Calculated properties

the electron-induced dipolar dissociation of gaseous TaOCl2 into O⁻ and TaCl2⁺ was studied in B2GP-PLYP-D3(BJ)//ωB97X-D3(BJ) (remark: not checked against measurements), where its 0 K thermochemical threshold energy equals 14.60 eV.

Within r²SCAN, B substituting for Ga at a mixed (a+c) threading dislocation in GaN (P63mc, hexagonal) (Burgers vector b = 1/3⟨11-23⟩, ξ ∥ [0001], glide plane (1-100), most stable core structure found, defect spacing of 10.4 Å along the dislocation line) (remark: this method missed its lab check in Si; may not be converged with the cell's size; the clean core glided as it trapped holes) is found to have a defect–dislocation binding energy at EF = EV + 0.5 eV, positive for attraction of 2.53 eV and a defect–dislocation binding energy at EF = EV + 1.99 eV, positive for attraction of 2.53 eV.

The etch step *MoOF2 + *F → MoOF3(g) (the Mo is an adatom, and takes F from the terrace) on Mo(110) + 0.9 F nm⁻² (terrace) (1.12 nm² supercell) was studied in RPBE//r2SCAN+rVV10 (remark: not checked against measurements; a structure isn't fully relaxed), where its reaction energy with the products still adsorbed equals 0.29 eV and its ΔE_rxn with the product adsorbed in its lowest-energy form found equals 0.07 eV.

Within ωB97X-D3(BJ), gaseous SiH2ClBr (name: bromochlorosilane) is found to have a zero-point energy of 0.553 eV, a smallest harmonic wavenumber of 156 1/cm and a harmonic wavenumber of the highest-frequency mode of 2313 1/cm.

the (3 1 0) APB (R = 1/2[1 -1 1]) in CsCl-type RhAl was studied in RPBE (remark: not checked against measurements), where its γ_APB equals 1.700 J/m2.

solid Ga(hfac)3 (molecular crystal, space group P21/c, 4 formula units per primitive cell, hypothetical packing copied from the Cr analogue) was studied in rev-vdW-DF2 (remark: this method missed its lab check on differences between like compounds), where its zero-point energy change on sublimation equals -3.7 kJ mol⁻¹.

Within r2SCAN-D4//PBE0-D3(BJ), the gas-phase reaction Zr(OMe)4(SMe2) → Zr(OMe)4 + Me2S (remark: not checked against measurements) is found to have a BDE_298 of 41.2 kJ mol⁻¹.

Within PBE0-D3(BJ)//ωB97X-D3(BJ), the gas-phase ion-pair formation e⁻ + BH2(OtBu) → BH(OtBu)⁺ + H⁻ + e⁻ (remark: not checked against measurements) is found to have a 0 K thermochemical threshold energy of 9.51 eV.

Within ωB97M-V//ωB97X-D3(BJ), the gas-phase dissociative electron attachment e⁻ + InCl2(OSiMe3) → InCl2 + OSiMe3⁻ (remark: not checked against measurements) is found to have a 0 K thermochemical threshold energy of 0.80 eV.

The reaction B-N + H2 → B-H + H-N of one molecule with one B-N bond in sp²-hybridized amorphous BN (one representative bond, d(B–N) = 1.46 Å, forming ∠B–N–B = 119° and 129°, attacked B bound to 3 N, leaving N to 3 B) was studied in transition-state theory on r2SCAN+rVV10 (remark: not checked against measurements; the glass is a bond-switching model; the attacked bond doesn't fully break; no tunnelling or back reaction), where its log10(A/s⁻¹) at 25 °C (ZPE term included in A) equals 9.4, its log₁₀ of the elementary-step rate constant in s⁻¹ once the molecule has reached the bond, at 400 °C equals -6.3, its log10 of the rate in s⁻¹, normalized per bond, at the equilibrium gas loading for 1 bar and 400 °C equals -8.4, its log10(A/s⁻¹) at 400 °C (ZPE term included in A) equals 9.3, its log₁₀ of the elementary-step rate constant in s⁻¹ once the molecule has reached the bond, at 900 °C equals 0.1 and its log10 of the rate in s⁻¹, normalized per bond, at the equilibrium gas loading for 1 bar and 900 °C equals -2.1.

the gas-phase reaction AlEt2 → AlEt + Et was studied in a collision-limit estimate on ωB97M(2)//PBE0-D3(BJ) (remark: not checked against measurements), where its maximum possible log10 k∞ at 200 °C, k∞ in s⁻¹ equals 1.3, its maximum possible log10 k∞ at 300 °C, k∞ in s⁻¹ equals 4.5 and its maximum possible log10 k∞ at 400 °C, k∞ in s⁻¹ equals 6.7.

Ir incorporated on the Si sublattice in zinc-blende SiGe (an ordered alloy, charge +1, atom: Ge with 1 Ir at 2.39 Å and 3 Si at 2.42 Å, 2.4 Å from the defect) was studied in PBEsol ΔSCF on r2SCAN geometries (remark: such values missed their lab check; one k-point can split like atoms by about 0.3 eV; less sure, as charge may have moved towards the hole), where its Ge 2p core-electron binding energy shift (ΔCEBE) relative to the pristine lattice equals 0.19 eV.